crystal, symmetry, system, theory, remark, result
ordered Mg0.5Zn0.5Se, "Pmc2_1, no. 26", point defect Li_Zn, r2SCAN+rVV10 with HSE06 band edges, further charges may be stable, (0/1-) thermodynamic transition level above the valence band edge 0.57 eV; (0/1-) thermodynamic transition level below the conduction band edge 2.43 eV
ZnInAlO4, Cmcm, Al vacancy, hybrid DFT (HSE06), -, (3+/2+) thermodynamic transition level above the valence band edge 0.20 eV; (3+/2+) thermodynamic transition level below the conduction band edge 3.14 eV; (2+/1+) thermodynamic transition level above the valence band edge 0.66 eV; (2+/1+) thermodynamic transition level below the conduction band edge 2.68 eV; (1+/2-) thermodynamic transition level above the valence band edge 1.10 eV; (1+/2-) thermodynamic transition level below the conduction band edge 2.23 eV
CdGa4P4S, "R3m, no. 160", point defect Sm_Cd, r2SCAN with HSE06 band edges, 4f levels left out, (1+/0) thermodynamic transition level above the valence band edge 2.34 eV; (1+/0) thermodynamic transition level below the conduction band edge 0.02 eV
Li3SmSb2, P-3m1, substitutional Mg on the Sm site, hybrid DFT (HSE06), 4f levels left out, (0/1-) thermodynamic transition level above the valence band edge 0.00 eV; (0/1-) thermodynamic transition level below the conduction band edge 0.07 eV
4H-SiC, -, B_C–C_i pair, hybrid DFT (HSE06), B_C–C_i(+3) has rearranged away from the named sites; B_C–C_i(+2) has rearranged away from the named sites, (3+/2+) thermodynamic transition level above the valence band edge 1.00 eV; (3+/2+) thermodynamic transition level below the conduction band edge 2.14 eV
ordered MgBr0.5Cl1.5, "R-3m, no. 166", "point defect Va_Mg, 3a position with (x, y, z) = (0, 0, 0)", r2SCAN+rVV10 with HSE06 band edges, -, (1-/2-) thermodynamic transition level above the valence band edge 2.56 eV; (1-/2-) thermodynamic transition level below the conduction band edge 3.96 eV
6H-Ba4Ta2O9, "P6_3/m, no. 176", "point defect K_Ba, 4f (1/3, 2/3, z) with z = 0.13", DD-RSH-CAM, -, (1+/1-) thermodynamic transition level above the valence band edge 2.16 eV; (1+/1-) thermodynamic transition level below the conduction band edge 4.97 eV
CuNbS3, "Pnma, no. 62", point defect W_Nb, DD-RSH-CAM, further charges may be stable, (1+/0) thermodynamic transition level above the valence band edge 0.52 eV; (1+/0) thermodynamic transition level below the conduction band edge 0.51 eV